Simulation summary

At the r2SCAN level, FeNi$_2$Rh [P4/mmm] shows a nearest-neighbour Fe–Rh distance of 2.54 Å and a distance between nearest nickel atoms of 2.54 Å.